Computed values

crystal	space group	theory	result
CaAg₃Ga₂	P6/mmm	r2SCAN	permittivity at 633 nm (ε1) -9.4; permittivity at 633 nm (ε2) 15
MnNi₄Al	C2/m	r2SCAN	largest spin moment within a sphere 3.44 μB